Calculated properties

[HSE06] In1 Lu1 O3 (R3c, No. 161) (remark: doubtful): hole mass (harmonic mean over directions) = 2.263 m_e
[PBEsol] In4 S4 Si1 (Cc, No. 9): hole mass (harmonic mean over directions) = 0.271 m_e
[r2SCAN] Al1 O6 Sn2 Ta1 (Fm-3m, No. 225): hole mass (harmonic mean over directions) = 0.390 m_e, median energy of the optical transitions = 5.746 eV
[r2SCAN+D3(BJ)+SOC] Na5 Np1 O6 (C2/m, No. 12), +1.5% biaxial strain parallel to (100) (remark: doubtful): hole mass (harmonic mean over directions) = 6.504 m_e
[LDA] ordered In0.5Al0.5BN2 (I-42m, No. 121) (remark: doubtful): hole mass (harmonic mean over directions) = 0.633 m_e
[r2SCAN] Cl5 Mn1 Na3 (I4/mcm, No. 140): hole mass (harmonic mean over directions) = 2.428 m_e, largest spin moment on one atom = 4.382 μB
[r2SCAN] Ag1 Al2 Cu1 S3 Te1 (Cm, No. 8) (remark: doubtful): hole mass (harmonic mean over directions) = 0.675 m_e
[PBEsol] Al1 B6 P7 (R3, No. 146): hole mass (harmonic mean over directions) = 0.300 m_e
[r2SCAN+D4] Ba2 Bi2 O5 (P21/c, No. 14), uniaxial strain ∥ [010]: +1.5%: hole mass (harmonic mean over directions) = 1.489 m_e
[LDA] Ca1 O3 Zn2 (P3m1, No. 156), at 3 GPa (remark: doubtful): hole mass (harmonic mean over directions) = 1.161 m_e
[PBEsol] Ba2 La1 O6 Ta1 (P21/c, No. 14), strained +4.5% in shear between [001] and [010] (remark: doubtful): hole mass (harmonic mean over directions) = 1.931 m_e
[LDA] Ga2 Se2 Te1 (I41md, No. 109): hole mass (harmonic mean over directions) = 0.344 m_e
[r2SCAN-L] C2H6N10O2 (P-1, No. 2) (remark: doubtful): hole mass (harmonic mean over directions) = 6.236 m_e
[MS-PBEl] tetragonal CHN (I4mm), at 1 GPa (remark: doubtful): hole mass (harmonic mean over directions) = 2.647 m_e
[HSE06] MgZnNa4Si2Se8 (Amm2), at 3 GPa (remark: doubtful): hole mass (harmonic mean over directions) = 0.957 m_e
[PBEsol] Au2 Ge1 Se4 Zn1 (Pmn21, No. 31) (remark: doubtful: the gap is so narrow that the bands may be inverted): hole mass (harmonic mean over directions) = 0.558 m_e
[mBJ] O6 Si2 Sn1 (C222, No. 21), +1.2% biaxial strain parallel to (001) (remark: doubtful): hole mass (harmonic mean over directions) = 2.598 m_e
[mBEEF] 87R-SiC, +1.6% biaxial strain parallel to (0001) (remark: doubtful: the result may have an error that comes from the set-up or the analysis): hole mass (harmonic mean over directions) = 0.542 m_e [measured: unstrained SiC (phase not stated): hole mass = 1 m_e]
[r2SCAN] K1 Nb1 O3 (Amm2, No. 38), strained +3% in shear between [001] and [100] (remark: doubtful): hole mass (harmonic mean over directions) = 1.606 m_e
[r2SCAN+D3(BJ)] C2H6Cl5SeTa (Cmc21, No. 36), at 2 GPa: hole mass (harmonic mean over directions) = 3.155 m_e
[rev-vdW-DF2] Bi1 Se2 (C2/m, No. 12): hole mass (harmonic mean over directions) = 0.219 m_e
[r2SCAN] Al3 Cu3 S5 Se1 (P31m, No. 157), lattice parameters set to Sc3Cu3SeS5 values: hole mass (harmonic mean over directions) = 1.165 m_e
[HSE06+D3(BJ)] C9H5F3MoO3 (P1, No. 1), at 2 GPa (remark: doubtful): hole mass (harmonic mean over directions) = 7.902 m_e
[r2SCAN] O8 V2 W1 (Cmm2, No. 35), (001) plane strained biaxially by +1%, remaining dimensions unchanged: hole mass (harmonic mean over directions) = 1.915 m_e, energy relative to the unstrained cell = 3.422 meV/atom, mean in-plane stress, positive in tension = 4.674 GPa